Calculated properties

When orthorhombic La$_2$PdPtZn$_4$ in Amm2, No. 38 is calculated with r²SCAN, the mean net atomic charge of La from Bader analysis is 1.45 e, the mean net atomic charge of Pd from Bader analysis is -1.06 e, the mean net atomic charge of Pt from Bader analysis is -1.41 e and the mean net atomic charge of Zn from Bader analysis is -0.11 e.
We ran r²SCAN on tetragonal Ru$_2$MoGe in P4/mmm, No. 123 and found that its mean net atomic charge of Ru from Bader analysis is -0.53 e, its mean net atomic charge of Mo from Bader analysis is 0.67 e and its mean net atomic charge of Ge from Bader analysis is 0.38 e.
When YbNi4Au in F-43m is calculated with r²SCAN, the mean net atomic charge of Yb from Bader analysis is 1.50 e, the mean net atomic charge of Ni from Bader analysis is -0.21 e and the mean net atomic charge of Au from Bader analysis is -0.68 e.
When rhombohedral K$_3$BN$_2$ in R$\bar{3}$c, No. 167 is calculated with r²SCAN, the mean net atomic charge of K from Bader analysis is 0.79 e, the mean net atomic charge of B from Bader analysis is 2.04 e and the mean net atomic charge of N from Bader analysis is -2.20 e.